First-principles data

When 2H-WTe2 is calculated with PBEsol on HSE06 bands + spin-orbit coupling, the hole mobility at 300 K (along c) is 182.9 cm²/(V s).

We ran PBEsol on HSE06 bands + spin-orbit coupling on MoSTe (space group R3m) (remark: doubtful) and found that its hole mobility at 300 K (along c) is 53.10 cm²/(V s) and its hole mobility at 300 K (normal to the strained plane) is 53.10 cm²/(V s).

When MgGeP2 (space group P-4m2) is calculated with PBEsol on HSE06 bands + spin-orbit coupling (remark: doubtful), the hole mobility at 300 K (along c) is 40.30 cm²/(V s).

We ran PBEsol on HSE06 bands + spin-orbit coupling on AlSiCN (space group P3m1) (remark: doubtful) and found that its hole mobility at 300 K (along c) is 22.53 cm²/(V s).